Computed values

According to transition-state theory on PBEsol with r²SCAN+rVV10's prefactor, a single Sn adatom at an A step (with a square microfacet) of Ir(111) (remark: the same calculation in r2SCAN+rVV10 missed its lab check on barriers; only a scale, as the barrier is under 3 kT) has a hopping rate per path for step descent at 250 °C of 7.7e+10 s⁻¹ and a hopping rate per path for step descent at 400 °C of 1.5e+11 s⁻¹.